DFT results

- monoclinic hafnium oxide (P21/c), S(O)–Li(i) center: PBE0 (remark: some electrons of S_O–Li_i(-1) may be the host's own; some electrons of Li_i(-1) may be the host's own; a level of S_O–Li_i may be missing) pair binding energy for S(O)^{0} + Li(i)^{-1} → (S(O)-Li(i))^{-1} (energy released on pairing) 0.43 eV